At the hybrid DFT (HSE06) level, VCsSSe2(010) surface (P-1, no. 2) (13.1 Å film) (remark: doubtful: the reference from which the result counts may be unsound) shows a surface energy σ of 0.1 J m⁻².